At the DD-PBE0 on HSE06 geometries level, the Ti_Si–Ga_Si pair in 4H-silicon carbide (4H polytype, charge 0, spin 1/2, on the hexagonal site of Si and the quasi-cubic site of Si, about Cs symmetry, nucleus: Si with 4 C at 1.86 to 1.89 Å, 1.86 Å from the atom with the most spin, mean of 2 alike) (remark: probably depends on the cell's size; the isotropic part lacks core polarization) shows an isotropic ²⁹Si hyperfine coupling a of 9.37 MHz and an axial ²⁹Si hyperfine coupling b (A∥ = a + 2b) of 0.16 MHz.